First-principles data

According to RPBE-D3//r²SCAN+rVV10, amorphous Si<sub>3</sub>N<sub>4</sub> with 4.3 NH<sub>2</sub> and 4.3 NH per nm², with adsorbed H<sub>2</sub>S (molecular adsorbate, areal density 0.86 nm⁻²) (remark: not checked against measurements; one small patch, and a learned potential made the glass; the surface is metastable, as it has a lower form) has an adsorption energy (negative if bound) of -0.54 eV.
At the r²SCAN+rVV10 level, SiMe2(NMe2)2 adsorbed on bare Ir(111) (molecular adsorbate, areal density 0.98 nm⁻²) (remark: this method missed its lab check) shows an adsorption energy (negative if bound) of -2.06 eV.
According to RPBE-D3//r²SCAN+rVV10, bare m-WO<sub>3</sub>(001) with adsorbed Mo(C<sub>6</sub>H<sub>6</sub>)<sub>2</sub> (molecular adsorbate, areal density 0.92 nm⁻²) (remark: not checked against measurements; the gap nearly closes, so it's sensitive to the cell and method) has an adsorption energy (negative if bound) of -1.85 eV.
According to r²SCAN+rVV10, ZnCl<sub>2</sub> adsorbate on bixbyite In<sub>2</sub>O<sub>3</sub>(111) bearing 10.1 F per nm² from fluorination (molecular adsorbate, areal density 0.56 nm⁻²) (remark: not checked against measurements; one of several forms of this termination) has an adsorption energy (negative if bound) of -2.13 eV.
At the ωB97M-V//r²SCAN+rVV10 level, CF<sub>3</sub> adsorbed on Cl-terminated Si(100)-(2×1) with one Cl per dimer atom (molecular adsorbate, areal density 0.85 nm⁻²) (remark: not checked against measurements; a bond of the surface opens) shows an adsorption energy (negative if bound) of -0.47 eV.
According to r²SCAN+rVV10, AlMe3 adsorbed on Pt(111), with a quarter layer of O in fcc hollows (2×2) (molecular adsorbate, areal density 0.94 nm⁻²) (remark: not checked against measurements; counts from the monomer, though the vapour can be largely dimers; at best metastable, as a reacted form is lower in r2SCAN+rVV10) has an adsorption energy (negative if bound) of -0.96 eV.
At the ωB97M-V//r²SCAN+rVV10 level, Pt(MeCp)Me3 adsorbed on bare bixbyite Y2O3(111) (molecular adsorbate, areal density 0.52 nm⁻²) (remark: not checked against measurements; partly dissociated, with a bond stretched by over 18%) shows an adsorption energy (negative if bound) of -1.47 eV.
According to r²SCAN+rVV10//rev-vdW-DF2, cyclo[C(CHCH<sub>3</sub>)CHCHCHCH]* on Ni-terminated δ-Ni<sub>2</sub>Si(100) (b < a < c setting) (remark: the same calculation in rev-vdW-DF2 missed its lab check) has an adsorption energy (negative if bound) of -2.99 eV and a formation energy (against CH4(g) and H2(g)) of 6.35 eV.